Calculated properties

the reaction W(CO)6(g) + 3 O2(g) → W(s) + 6 CO2(g) by ωB97M(2) with measured sublimation enthalpies (remark: the same calculation in ωB97M-V missed its lab check) => 298 K reaction enthalpy -14.02 eV
deposition of solid Mo from gaseous MoO$_2$F$_2$ and CH$_3$OH by MoO$_2$F$_2$ + 3 CH$_3$OH → Mo + 3 HCHO + 2 H$_2$O + 2 HF, with all other species gaseous by CCSD(T) with measured sublimation enthalpies => 298 K reaction enthalpy 2.00 eV
reaction TiCpCl3(g) + 7/6 Si3H8(g) → TiSi2(s) + 3/2 SiCl2(g) + 5/2 C2H4(g) + 13/6 H2(g) by ωB97M(2) with measured sublimation enthalpies and rev-vdW-DF2's formation energy of the solid (remark: the same calculation in ωB97M-V missed its lab check) => 298 K reaction enthalpy 1.95 eV